OTe₂Ti₂ [I4/mmm] by DFT (LDA) => mass density 5.93 g/cm³, electronic density of states at the Fermi level N(E_F) 0.66 per eV per atom
CaF₆Sn [R3̄] by DFT (r2SCAN) => mass density 3.28 g/cm³, formation energy ΔE_cp relative to the most competing phases -90 meV atom⁻¹, cohesive energy (E_coh) 4.65 eV per atom